First-principles data

La₂FeAlO₆ (space group R-3), -1.2% uniaxial deformation along [1-100]
functional: PBEsol
remark: doubtful: the run may have ended in a false, metastable or unconverged electronic or spin state
volume: 11 Å³/atom

Co2Pd3Ni3Ge8 (space group Pm)
functional: PBEsol
density of states within about 0.4 eV of the Fermi level: 0.391 states/eV per atom

SnSe₂, 2D sheet, cell parameters taken from SnS₂
functional: PBE
ionization energy: 5.8 eV

4H-SiC (space group P63mc), +1.6% biaxial strain in the (11-20) plane, other dimensions held
functional: EDIP (force field)
energy relative to the unstrained cell: 9.192 meV/atom
mean in-plane stress, positive in tension: 8.686 GPa